First-principles data

Task: estimate the r2SCAN+rVV10 result for monoclinic (P21/c) Hf0.5Zr0.5O2 with Pr on 6.25% of the cation sites and compensating vacancies on 1.56% of the O sites (stress-free, one quasi-random Hf15Zr15Pr2O63 cell).
Answer: mean static permittivity (at fixed strain) 18.7, lowest principal static permittivity (at fixed strain) 15.6, middle principal static permittivity (at fixed strain) 19.5 and highest principal static permittivity (at fixed strain) 21.1